First-principles data

1. tetragonal Ir2Pd in #139, -3% [001] uniaxial strain, lateral dimensions fixed: DFT (PBEsol) DOS within ~0.2 eV of E_F 1.235 states/eV per atom
2. tetragonal FeMnMo2 in #123: vdW-DF-C09 DOS within ~0.2 eV of E_F 1.177 states/eV per atom, average Fermi velocity 2.534 10⁵ m/s, spin polarization ratio near the Fermi energy 18.76 %, largest local spin magnetic moment μ_spin 1.862 Bohr magnetons
3. MnVC2 in P-6m2: DFT-LDA DOS within ~0.2 eV of E_F 0.330 states/eV per atom
4. Cu3Au-type Cu3Pt: r2SCAN meta-GGA DOS within ~0.2 eV of E_F 0.393 states/eV per atom, average Fermi velocity 5.824 10⁵ m/s
5. B2 InPd: r2SCAN meta-GGA DOS within ~0.2 eV of E_F 0.318 states/eV per atom, average Fermi velocity 11.41 10⁵ m/s
6. Cr2WMoN4 in Pmm2, +1.5% biaxial strain in the (001) plane: r2SCAN meta-GGA DOS within ~0.2 eV of E_F 0.416 states/eV per atom, spin polarization ratio near the Fermi energy 69.32 %, largest local spin magnetic moment μ_spin 2.365 Bohr magnetons
7. orthorhombic B3N4Sc in #44, keeping the AlB3N4 lattice: PBE+D3(BJ) DOS within ~0.2 eV of E_F 0.201 states/eV per atom
8. hexagonal BCGa in #187: DFT-LDA DOS within ~0.2 eV of E_F 0.269 states/eV per atom, average Fermi velocity 7.398 10⁵ m/s